We ran PBEsol on NbTa3P4 [Pm] (+1.2% uniaxial strain along [100]) and found that its volume is 15.8 Å³/atom.
When Ca3Cu2O4Cl2 [I4/mmm, No. 139] is calculated with r2SCAN, the volume is 14.4 Å³/atom.